Simulation summary

At the r2SCAN+rVV10//rev-vdW-DF2 level, the reaction Ru(dmbd)(CO)3(g) + 3 O2(g) → Ru(s) + 9 CO(g) + 5 H2(g) (dmbd: 2,3-dimethylbutadiene) (remark: this method missed its lab check, putting depositions too far uphill) shows a ΔE_elec of reaction of 0.08 eV, a thermodynamic driving force as ΔG of reaction at 200 °C, each gas at 1 bar of -8.02 eV, a thermodynamic driving force as ΔG of reaction at 300 °C, each gas at 1 bar of -9.43 eV and a thermodynamic driving force as ΔG of reaction at 400 °C, each gas at 1 bar of -10.83 eV.